First-principles data

Crystal; System; Method; Remark; Reaction enthalpy at 298 K [eV]
reaction 2 MoOF4(g) + 2 NH3(g) → Mo(s) + MoO2F2(g) + N2(g) + 6 HF(g); -; ωB97M(2) with measured sublimation enthalpies; the same calculation in ωB97M-V missed its lab check; 1.67
the reaction Rh(hfac)(CO)2(g) + 2 CH3OH(g) → Rh(s) + 3/2 C2H2(g) + 6 CO(g) + 6 HF(g); hfac: hexafluoroacetylacetonate; ωB97M-V with measured sublimation enthalpies; this method missed its lab check; 3.58
reaction Ru(Me-amd)2(CO)2(g) → Ru(s) + 2 C2H4(g) + 4 HCN(g) + 2 CO(g) + 3 H2(g); Me-amd: N,N'-dimethylacetamidinate; CCSD(T) with measured sublimation enthalpies; -; 6.92
reaction Ir(acac)(CO)2(g) + 1/2 BH3(g) → Ir(s) + 1/2 BH2OC(CH3)(CHC(CH3)(O))(g) + 2 CHCOH(g) + 1/2 CO2(g); acac: acetylacetonate; CCSD(T) with measured sublimation enthalpies; -; 4.18
reaction NiCp(NO)(g) + 5 SiH2Cl2(g) → NiSi2(s) + CpH(g) + 3 SiCl2(g) + 4 HCl(g) + NH3(g) + H2O(g); -; ωB97M(2) with measured sublimation enthalpies and rev-vdW-DF2's formation energy of the solid; the same calculation in ωB97M-V missed its lab check; 3.64
Mo(C6H6)2(g) + 4 SiH3Cl(g) → MoSi2(s) + 2 C6H6(g) + 2 SiCl2(g) + 6 H2(g); -; ωB97M(2) with measured sublimation enthalpies and rev-vdW-DF2's formation energy of the solid; the same calculation in ωB97M-V missed its lab check; -0.16